Calculated properties

Within r2SCAN meta-GGA, phosphorus in an interstitial position in fluorite CaF$_{2}$ (remark: this charge state isn't settled) is found to have a distance from the P atom to its nearest neighbour, F (charge +5) of 1.60 Å, a distance from the P atom to its nearest neighbour, F (charge +3) of 1.66 Å, a distance from the P atom to its nearest neighbour, F (charge +2) of 1.86 Å, a distance from the P atom to its nearest neighbour, F (charge +1) of 1.98 Å, a distance from the P atom to its nearest neighbour, F (charge 0) of 1.91 Å and a distance from the P atom to its nearest neighbour, F (charge -1) of 1.86 Å.